crystal; symmetry; method; me* [m0]
Ga₃AlSeS₅; Cm; PBEsol; 0.21
SnAs₂O₆F₂; P3̄m1; r²SCAN+D3(BJ); 0.43
SrCaHgP₂; Cmc2₁; EV93; 0.22
Cu₃Au₃As₂; Fmmm; TASK; 0.09